First-principles data

Within r²SCAN on r²SCAN+rVV10 geometries, a surface Ir atom (bonded to 9 Ir, and to 2 C of the adsorbate; 0.1 Å above the adsorbate-free surface's top heavy atom) beside intact adsorbed C2H2 on clean Ir(111) surface (coverage 0.98 per nm²) is found to have a Bader atomic charge q(Ir) in the electronic ground state of 0.06 e and a final-state Bader charge of Ir, including the core-hole charge of -0.09 e.